Simulation summary

The band of the Si-O stretch of OH bonded to Si (the lower in wavenumber of 2 such; 2 modes per cell) at the reacting site after the step O-SiMe3* + Sn(NMe2)4 → O-Sn(NMe2)3* + SiMe3(NMe2) (earlier: SiMe3(NMe2) binds at O-H and loses NMe2 as HNMe2) on α-cristobalite SiO2(101) with 4.9 single silanols per nm² (1.6 nm² cell) was studied in r2SCAN+rVV10 (remark: such values missed their lab check in r2SCAN+rVV10; the product may have lower forms), where its intensity-weighted band center in the harmonic approximation equals 908 cm-1 and its harmonic vibrational frequency upon H-to-D isotopic substitution equals 918 cm-1.